First-principles data

MoReS2Te2 (space group Imm2) (-1.2% (001) biaxial strain) was studied in PET-OMAD-S (machine-learned potential), where its energy relative to the unstrained cell equals 1.986 meV/atom and its mean in-plane stress, positive in tension equals -1.286 GPa.
ordered Sn0.25Si0.75 (space group P3m1) (+3.6% [1-100] uniaxial strain) was studied in GFN1-xTB (tight binding), where its energy relative to the unstrained cell equals 8.755 meV/atom and its uniaxial stress, positive in tension equals 3.274 GPa.